When ZnCdTe<sub>2</sub> in R3m is calculated with PBEsol, the atomic volume is 31 A^3/atom.
When tetragonal PdO in P42/mmc is calculated with PBE, the bulk modulus B is 158 GPa.
We ran PBE+D3(BJ) on Mo4S3Te5 in Pm (+3% biaxial strain in the (001) plane, other dimensions held) and found that its average nearest-neighbor distance ⟨d<sub>NN</sub>⟩ is 2.577 angstrom, its d<sub>min</sub>(Te–first shell) is 2.695 angstrom and its longest Te–X distance (X = first-shell neighbor) is 2.809 angstrom.
When Ag<sub>2</sub>CoCrO<sub>4</sub> in C2/m is calculated with PBE+U, the atomic volume is 11 A^3/atom.